Crystal, Symmetry, Case, Functional, Result
tetragonal Ga2AlBSb4, No. 111, -, DFT-LDA, G_VRH 38.24 GPa; Hill Young's modulus E_H 96.17 GPa; C11 105.2 GPa; C12 47.79 GPa; C13 47.65 GPa; C33 98.77 GPa
Nb2WTiC4, P3m1, -, PET-OMat-S (machine-learned potential), enthalpy of formation -0.18 eV per atom
monoclinic PtNiS4 (platinum nickel sulfide), No. 10, -, HSE06+D3(BJ), calculated bandgap 0.00 eV
monoclinic NaAuSnSe2 (sodium gold tin selenide), No. 13, -, DFT (r2SCAN), enthalpy of formation -0.57 eV per atom
monoclinic WAlO4 (tungsten aluminum oxide), No. 12, (010)-plane biaxial strain: +1%, DD-r²SCANH, calculated minimum direct band gap 2.894 eV
SrSnF6, R-3, -, DFT (PBEsol), enthalpy of formation -3.08 eV per atom
Zr4InAl, P-6m2, -, LAK, volume per atom 22.5 Å³/atom
ScInN2, C2/m, +2.4% uniaxial strain along [001], DFT (r2SCAN), unit-cell edge length a 10.70 angstrom; unit-cell edge length b 3.232 angstrom; unit-cell parameter c 5.738 angstrom; volumetric mass density 6.363 g/cm³; mean NN distance 2.268 angstrom; shortest N–X distance (X in the first shell) 2.241 angstrom